Calculated properties

crystal & space group & theory & ΔE$_f$ [eV atom⁻¹] & observed \\
\hline
NiBi$_2$O$_6$ & P321 & r²SCAN+U & -1.1 & - \\
Ir$_5$Y & P6/mmm & r²SCAN & -0.3 & - \\
OsHfBi$_{12}$Y$_2$O$_{24}$ & R$\bar{3}$ & r²SCAN & -1.7 & - \\
ZrHf$_3$AsN$_4$Te & P$\bar{3}$m1 & r²SCAN & -1.6 & - \\
Pd3PtAl3Ge & R3 & r²SCAN & -0.8 & - \\
AlNaSi$_2$O$_6$ jadeite & - & r²SCAN & -3.0 & formation enthalpy = -3027.8 kJ/mol, or -3.1381 eV/atom (jadeite, 298.15 K) \\
SnNaN & P6$_3$mc & r²SCAN+rVV10 & -0.2 & - \\
Ti2ReAl & Fm-3m & GGA-PBEsol & -0.4 & - \\
CdBiO$_2$Cl & P2$_1$/m & r²SCAN+D4 & -1.4 & - \\
In$_{14}$Mg$_9$GeS$_{32}$ & P1 & r²SCAN & -1.0 & - \\
MgLi$_2$O$_2$ & P$\bar{3}$m1 & r²SCAN+rVV10 & -2.4 & - \\
PbBaS$_2$ & R$\bar{3}$m & r²SCAN+rVV10 & -1.5 & - \\
CdMgSr$_2$As$_2$Te & R3m & r²SCAN+rVV10 & -1.3 & - \\
Nb$_4$C$_5$ & Pm & r²SCAN & -0.3 & - \\
potassium sulfide (K$_2$S) & P$\bar{6}$2m & r²SCAN+rVV10 & -1.3 & K2S (Fm-3m): formation enthalpy = -376 kJ/mol (298 K) \\
Ca$_{20}$Si$_8$O$_{42}$C$_3$ & P1 & r²SCAN & -3.1 & - \\